Relaxed structures from a DFT study of the solute Cu on the (111) surface of Al (Fm-3m); unreconstructed, with the B step (close-packed, with a triangular microfacet), on the vicinal (332) surface with terraces 13.1 Å wide, one Cu per 8.5 Å of step

They can include metastable forms, forms that only their symmetry keeps from distorting, and reference structures, such as a clean host or a free molecule. Many lattices were held, and may come from another functional.

A slab (80 Al and 1 Cu atoms), relaxed in PBEsol with the first 39 atoms held:
81
Lattice="8.522 0 0 0 13.3239 0 0 0 25.1" pbc="T T F"
Al 1.42 8.479 5.483
Al 4.261 8.479 5.483
Al 7.102 8.479 5.483
Al 0 10.901 5.911
Al 2.841 10.901 5.911
Al 5.681 10.901 5.911
Al 1.42 0 6.339
Al 4.261 0 6.339
Al 7.102 0 6.339
Al 0 2.423 6.768
Al 2.841 2.423 6.768
Al 5.681 2.423 6.768
Al 1.42 4.845 7.196
Al 4.261 4.845 7.196
Al 7.102 4.845 7.196
Al 0 7.268 7.624
Al 2.841 7.268 7.624
Al 5.681 7.268 7.624
Al 1.42 9.69 8.052
Al 4.261 9.69 8.052
Al 7.102 9.69 8.052
Al 0 12.113 8.481
Al 2.841 12.113 8.481
Al 5.681 12.113 8.481
Al 1.42 1.211 8.909
Al 4.261 1.211 8.909
Al 7.102 1.211 8.909
Al 0 3.634 9.337
Al 2.841 3.634 9.337
Al 5.681 3.634 9.337
Al 1.42 6.056 9.765
Al 4.261 6.056 9.765
Al 7.102 6.056 9.765
Al 0 8.479 10.194
Al 2.841 8.479 10.194
Al 5.681 8.479 10.194
Al 1.42 10.901 10.622
Al 4.261 10.901 10.622
Al 7.102 10.901 10.622
Al 0 0.006 11.037
Al 2.846 0.003 11.043
Al 5.676 0.003 11.043
Al 1.421 2.441 11.442
Al 7.101 2.441 11.442
Al 4.261 2.436 11.451
Al 0 4.881 11.92
Al 2.836 4.872 11.927
Al 5.686 4.872 11.927
Al 4.261 7.267 12.349
Al 1.418 7.284 12.36
Al 7.104 7.284 12.36
Al 0 9.701 12.749
Al 2.851 9.685 12.743
Al 5.671 9.685 12.743
Al 1.414 12.11 13.165
Al 4.261 12.097 13.193
Al 7.108 12.11 13.165
Al 0 1.215 13.574
Al 2.835 1.175 13.603
Al 5.687 1.175 13.603
Al 1.419 3.619 14.006
Al 4.261 3.607 14.016
Al 7.103 3.619 14.006
Al 0 6.131 14.597
Al 2.837 6.131 14.606
Al 5.685 6.131 14.606
Al 4.261 8.544 14.962
Al 1.388 8.58 14.952
Al 7.134 8.58 14.952
Cu 0 10.956 15.042
Al 2.794 10.883 15.347
Al 5.728 10.883 15.347
Al 1.385 13.206 15.746
Al 7.137 13.206 15.746
Al 4.261 13.24 15.778
Al 0 2.262 16.171
Al 2.834 2.267 16.171
Al 5.688 2.267 16.171
Al 1.42 4.648 16.564
Al 4.261 4.646 16.558
Al 7.102 4.648 16.564

A slab (80 Al and 1 Cu atoms), relaxed in PBEsol with the first 39 atoms held:
81
Lattice="8.522 0 0 0 13.3239 0 0 0 25.1" pbc="T T F"
Al 1.42 8.479 5.483
Al 4.261 8.479 5.483
Al 7.102 8.479 5.483
Al 0 10.901 5.911
Al 2.841 10.901 5.911
Al 5.681 10.901 5.911
Al 1.42 0 6.339
Al 4.261 0 6.339
Al 7.102 0 6.339
Al 0 2.423 6.768
Al 2.841 2.423 6.768
Al 5.681 2.423 6.768
Al 1.42 4.845 7.196
Al 4.261 4.845 7.196
Al 7.102 4.845 7.196
Al 0 7.268 7.624
Al 2.841 7.268 7.624
Al 5.681 7.268 7.624
Al 1.42 9.69 8.052
Al 4.261 9.69 8.052
Al 7.102 9.69 8.052
Al 0 12.113 8.481
Al 2.841 12.113 8.481
Al 5.681 12.113 8.481
Al 1.42 1.211 8.909
Al 4.261 1.211 8.909
Al 7.102 1.211 8.909
Al 0 3.634 9.337
Al 2.841 3.634 9.337
Al 5.681 3.634 9.337
Al 1.42 6.056 9.765
Al 4.261 6.056 9.765
Al 7.102 6.056 9.765
Al 0 8.479 10.194
Al 2.841 8.479 10.194
Al 5.681 8.479 10.194
Al 1.42 10.901 10.622
Al 4.261 10.901 10.622
Al 7.102 10.901 10.622
Al 0 0.001 11.037
Al 2.837 13.32 11.048
Al 5.685 13.32 11.048
Al 1.418 2.431 11.441
Al 4.261 2.422 11.44
Al 7.104 2.431 11.441
Al 0 4.879 11.906
Al 2.845 4.862 11.886
Al 5.677 4.862 11.886
Al 1.401 7.257 12.341
Al 4.261 7.266 12.328
Al 7.121 7.257 12.341
Al 0 9.694 12.743
Al 2.836 9.673 12.757
Al 5.686 9.673 12.757
Al 1.419 12.099 13.188
Al 4.261 12.09 13.19
Al 7.103 12.099 13.188
Al 0 1.189 13.593
Al 2.84 1.185 13.598
Al 5.682 1.185 13.598
Al 1.405 3.636 13.97
Al 4.261 3.613 13.977
Al 7.117 3.636 13.97
Cu 0 6.117 14.414
Al 2.801 6.082 14.5
Al 5.721 6.082 14.5
Al 1.39 8.426 14.92
Al 7.132 8.426 14.92
Al 4.261 8.454 14.952
Al 0 10.84 15.359
Al 2.838 10.845 15.36
Al 5.684 10.845 15.36
Al 1.421 13.269 15.771
Al 4.261 13.273 15.774
Al 7.101 13.269 15.771
Al 0 2.32 16.151
Al 2.829 2.342 16.155
Al 5.693 2.342 16.155
Al 1.374 4.756 16.449
Al 7.148 4.756 16.449
Al 4.261 4.718 16.496

A slab (80 Al and 1 Cu atoms), relaxed in PBEsol with the first 39 atoms held:
81
Lattice="8.522 0 0 0 13.3239 0 0 0 25.1" pbc="T T F"
Al 1.42 8.479 5.483
Al 4.261 8.479 5.483
Al 7.102 8.479 5.483
Al 0 10.901 5.911
Al 2.841 10.901 5.911
Al 5.681 10.901 5.911
Al 1.42 0 6.339
Al 4.261 0 6.339
Al 7.102 0 6.339
Al 0 2.423 6.768
Al 2.841 2.423 6.768
Al 5.681 2.423 6.768
Al 1.42 4.845 7.196
Al 4.261 4.845 7.196
Al 7.102 4.845 7.196
Al 0 7.268 7.624
Al 2.841 7.268 7.624
Al 5.681 7.268 7.624
Al 1.42 9.69 8.052
Al 4.261 9.69 8.052
Al 7.102 9.69 8.052
Al 0 12.113 8.481
Al 2.841 12.113 8.481
Al 5.681 12.113 8.481
Al 1.42 1.211 8.909
Al 4.261 1.211 8.909
Al 7.102 1.211 8.909
Al 0 3.634 9.337
Al 2.841 3.634 9.337
Al 5.681 3.634 9.337
Al 1.42 6.056 9.765
Al 4.261 6.056 9.765
Al 7.102 6.056 9.765
Al 0 8.479 10.194
Al 2.841 8.479 10.194
Al 5.681 8.479 10.194
Al 1.42 10.901 10.622
Al 4.261 10.901 10.622
Al 7.102 10.901 10.622
Al 0.002 13.317 11.041
Al 2.839 13.317 11.041
Al 5.681 13.315 11.04
Al 1.42 2.409 11.422
Al 4.257 2.418 11.425
Al 7.105 2.418 11.425
Al 2.843 4.875 11.899
Al 5.681 4.873 11.896
Al 8.52 4.875 11.899
Al 4.254 7.264 12.345
Al 7.108 7.264 12.345
Al 1.42 7.261 12.357
Al 2.842 9.68 12.751
Al 5.681 9.67 12.756
Al 8.521 9.68 12.751
Al 1.42 12.087 13.184
Al 4.261 12.085 13.186
Al 7.102 12.085 13.186
Al 2.842 1.165 13.579
Al 5.681 1.171 13.568
Al 8.521 1.165 13.579
Al 1.42 3.573 13.9
Al 4.269 3.592 13.94
Al 7.094 3.592 13.94
Al 5.681 6.071 14.544
Al 0.029 6.081 14.612
Al 2.812 6.081 14.612
Al 1.42 8.514 14.93
Al 4.262 8.482 14.942
Al 7.101 8.482 14.942
Al 2.845 10.879 15.358
Al 5.681 10.872 15.355
Al 8.518 10.879 15.358
Al 1.42 13.27 15.772
Al 4.257 13.277 15.768
Al 7.106 13.277 15.768
Al 0.02 2.33 16.135
Al 2.82 2.33 16.135
Al 5.681 2.319 16.102
Cu 1.42 4.493 16.154
Al 4.219 4.641 16.482
Al 7.143 4.641 16.482

A slab (81 Al and 1 Cu atoms), relaxed in PBEsol with the first 39 atoms held:
82
Lattice="8.522 0 0 0 13.3239 0 0 0 25.1" pbc="T T F"
Al 1.42 8.479 5.483
Al 4.261 8.479 5.483
Al 7.102 8.479 5.483
Al 0 10.901 5.911
Al 2.841 10.901 5.911
Al 5.681 10.901 5.911
Al 1.42 0 6.339
Al 4.261 0 6.339
Al 7.102 0 6.339
Al 0 2.423 6.768
Al 2.841 2.423 6.768
Al 5.681 2.423 6.768
Al 1.42 4.845 7.196
Al 4.261 4.845 7.196
Al 7.102 4.845 7.196
Al 0 7.268 7.624
Al 2.841 7.268 7.624
Al 5.681 7.268 7.624
Al 1.42 9.69 8.052
Al 4.261 9.69 8.052
Al 7.102 9.69 8.052
Al 0 12.113 8.481
Al 2.841 12.113 8.481
Al 5.681 12.113 8.481
Al 1.42 1.211 8.909
Al 4.261 1.211 8.909
Al 7.102 1.211 8.909
Al 0 3.634 9.337
Al 2.841 3.634 9.337
Al 5.681 3.634 9.337
Al 1.42 6.056 9.765
Al 4.261 6.056 9.765
Al 7.102 6.056 9.765
Al 0 8.479 10.194
Al 2.841 8.479 10.194
Al 5.681 8.479 10.194
Al 1.42 10.901 10.622
Al 4.261 10.901 10.622
Al 7.102 10.901 10.622
Al 2.841 0.005 11.056
Al 5.684 13.322 11.052
Al 8.519 13.322 11.052
Al 1.417 2.426 11.462
Al 4.264 2.426 11.462
Al 7.102 2.429 11.452
Al 2.841 4.829 11.859
Al 0.002 4.86 11.905
Al 5.679 4.86 11.905
Al 1.408 7.296 12.341
Al 4.274 7.296 12.341
Al 7.102 7.279 12.325
Al 2.841 9.649 12.847
Al 0.008 9.691 12.781
Al 5.673 9.691 12.781
Al 1.426 12.107 13.197
Al 4.255 12.107 13.197
Al 7.102 12.106 13.193
Al 0.001 1.19 13.618
Al 2.841 1.214 13.627
Al 5.68 1.19 13.618
Al 1.404 3.613 14.025
Al 4.277 3.613 14.025
Al 7.102 3.607 13.996
Al 2.841 5.989 14.312
Al 5.696 6.101 14.513
Al 8.508 6.101 14.513
Al 7.102 8.506 14.946
Al 1.415 8.458 15.137
Al 4.267 8.458 15.137
Al 0.005 10.897 15.381
Al 2.841 10.908 15.383
Al 5.676 10.897 15.381
Al 1.43 0.004 15.798
Al 4.251 0.004 15.798
Al 7.102 13.303 15.794
Al 0.006 2.361 16.212
Al 2.841 2.431 16.211
Al 5.675 2.361 16.212
Al 7.102 4.718 16.524
Cu 2.841 6.883 16.511
Al 1.397 4.838 16.59
Al 4.284 4.838 16.59

A slab (81 Al and 1 Cu atoms), relaxed in PBEsol with the first 39 atoms held:
82
Lattice="8.522 0 0 0 13.3239 0 0 0 25.1" pbc="T T F"
Al 1.42 8.479 5.483
Al 4.261 8.479 5.483
Al 7.102 8.479 5.483
Al 0 10.901 5.911
Al 2.841 10.901 5.911
Al 5.681 10.901 5.911
Al 1.42 0 6.339
Al 4.261 0 6.339
Al 7.102 0 6.339
Al 0 2.423 6.768
Al 2.841 2.423 6.768
Al 5.681 2.423 6.768
Al 1.42 4.845 7.196
Al 4.261 4.845 7.196
Al 7.102 4.845 7.196
Al 0 7.268 7.624
Al 2.841 7.268 7.624
Al 5.681 7.268 7.624
Al 1.42 9.69 8.052
Al 4.261 9.69 8.052
Al 7.102 9.69 8.052
Al 0 12.113 8.481
Al 2.841 12.113 8.481
Al 5.681 12.113 8.481
Al 1.42 1.211 8.909
Al 4.261 1.211 8.909
Al 7.102 1.211 8.909
Al 0 3.634 9.337
Al 2.841 3.634 9.337
Al 5.681 3.634 9.337
Al 1.42 6.056 9.765
Al 4.261 6.056 9.765
Al 7.102 6.056 9.765
Al 0 8.479 10.194
Al 2.841 8.479 10.194
Al 5.681 8.479 10.194
Al 1.42 10.901 10.622
Al 4.261 10.901 10.622
Al 7.102 10.901 10.622
Al 5.681 0.001 11.039
Al 0.006 13.314 11.048
Al 2.835 13.314 11.048
Al 1.42 2.433 11.444
Al 4.261 2.429 11.442
Al 7.101 2.429 11.442
Al 0 4.862 11.907
Al 2.841 4.862 11.907
Al 5.681 4.86 11.907
Al 1.42 7.267 12.334
Al 4.26 7.267 12.326
Al 7.103 7.267 12.326
Al 5.681 9.679 12.742
Al 0.001 9.679 12.754
Al 2.84 9.679 12.754
Al 1.42 12.097 13.235
Al 4.267 12.109 13.179
Al 7.095 12.109 13.179
Al 2.846 1.19 13.595
Al 5.681 1.194 13.6
Al 8.517 1.19 13.595
Al 1.42 3.612 13.988
Al 4.26 3.612 13.988
Al 7.102 3.612 13.988
Al 0 6.091 14.534
Al 2.84 6.091 14.534
Al 5.681 6.074 14.524
Al 4.28 8.448 14.92
Al 7.082 8.448 14.92
Al 1.42 8.477 14.956
Al 2.948 10.82 15.322
Al 8.415 10.82 15.322
Al 5.681 10.866 15.328
Al 1.42 0.044 15.784
Al 4.271 13.286 15.786
Al 7.091 13.286 15.786
Al 5.681 2.329 16.166
Al 2.853 2.354 16.158
Al 8.509 2.354 16.158
Al 1.42 4.716 16.53
Al 4.264 4.712 16.533
Al 7.098 4.712 16.533
Cu 1.42 11.356 17.052

A slab (81 Al and 1 Cu atoms), relaxed in PBEsol with the first 39 atoms held:
82
Lattice="8.522 0 0 0 13.3239 0 0 0 25.1" pbc="T T F"
Al 1.42 8.479 5.483
Al 4.261 8.479 5.483
Al 7.102 8.479 5.483
Al 0 10.901 5.911
Al 2.841 10.901 5.911
Al 5.681 10.901 5.911
Al 1.42 0 6.339
Al 4.261 0 6.339
Al 7.102 0 6.339
Al 0 2.423 6.768
Al 2.841 2.423 6.768
Al 5.681 2.423 6.768
Al 1.42 4.845 7.196
Al 4.261 4.845 7.196
Al 7.102 4.845 7.196
Al 0 7.268 7.624
Al 2.841 7.268 7.624
Al 5.681 7.268 7.624
Al 1.42 9.69 8.052
Al 4.261 9.69 8.052
Al 7.102 9.69 8.052
Al 0 12.113 8.481
Al 2.841 12.113 8.481
Al 5.681 12.113 8.481
Al 1.42 1.211 8.909
Al 4.261 1.211 8.909
Al 7.102 1.211 8.909
Al 0 3.634 9.337
Al 2.841 3.634 9.337
Al 5.681 3.634 9.337
Al 1.42 6.056 9.765
Al 4.261 6.056 9.765
Al 7.102 6.056 9.765
Al 0 8.479 10.194
Al 2.841 8.479 10.194
Al 5.681 8.479 10.194
Al 1.42 10.901 10.622
Al 4.261 10.901 10.622
Al 7.102 10.901 10.622
Al 2.838 13.314 11.043
Al 5.684 13.314 11.043
Al 0 13.315 11.052
Al 1.416 2.427 11.444
Al 4.261 2.43 11.43
Al 7.106 2.427 11.444
Al 0 4.864 11.905
Al 2.839 4.864 11.906
Al 5.683 4.864 11.906
Al 1.422 7.267 12.327
Al 4.261 7.269 12.331
Al 7.1 7.267 12.327
Al 0 9.674 12.746
Al 2.842 9.682 12.749
Al 5.68 9.682 12.749
Al 1.418 12.094 13.218
Al 4.261 12.094 13.181
Al 7.104 12.094 13.218
Al 0 1.174 13.624
Al 2.851 1.199 13.576
Al 5.671 1.199 13.576
Al 1.42 3.608 13.988
Al 4.261 3.624 13.981
Al 7.101 3.608 13.988
Al 0 6.088 14.535
Al 2.842 6.088 14.53
Al 5.679 6.088 14.53
Al 1.436 8.461 14.915
Al 4.261 8.479 14.925
Al 7.086 8.461 14.915
Al 0 10.765 15.348
Al 2.847 10.858 15.361
Al 5.675 10.858 15.361
Al 1.517 13.32 15.767
Al 4.261 13.286 15.753
Al 7.005 13.32 15.767
Al 0 2.311 16.177
Al 2.855 2.358 16.151
Al 5.667 2.358 16.151
Al 1.417 4.7 16.527
Al 4.261 4.726 16.534
Al 7.105 4.7 16.527
Cu 0 12.227 17.241
